{"compound": "TiFe on AlN(000-1)", "method": "r2SCAN with HSE06 band edges", "remark": "this method failed its lab check", "barrier height ΦBn [eV]": 2.39, "barrier height ΦBp [eV]": 3.22}
{"compound": "Sr0.5Pb0.5Zr0.75Ti0.25O3/K0.5Ag0.5TaO3 on KTaO3(001)", "method": "a dielectric-dependent hybrid+SOC", "remark": "this method failed a lab check: barrier for electrons", "conduction band offset of K0.5Ag0.5TaO3 with respect to Sr0.5Pb0.5Zr0.75Ti0.25O3 [eV]": -0.782}